Calculated properties

| Crystal | Symmetry | Case | Theory | Remark | Result |
|---|---|---|---|---|---|
| SrBaHfVO6 | F-43m, cubic | magnetic moments reversed on every other (111) plane | DFT (PBEsol) | - | density 7.197 g/cm³; mean distance to the nearest neighbour 2.119 Å |
| Ni2Pd2Au3In2 | P-1, triclinic | ordered, space group P-1, 57% unlike pairs | r2SCAN+rVV10 | - | density of states within about 0.4 eV of the Fermi level 0.494 states/eV per atom |
| elemental tin (Sn) | Cmcm, orthorhombic | - | DFT (PBEsol) | - | density of states within about 0.4 eV of the Fermi level 0.485 states/eV per atom |
| V4FeZn | P4/mmm, tetragonal | - | DFT (PBEsol) | without LO-TO splitting | top optical phonon 315 cm⁻¹ |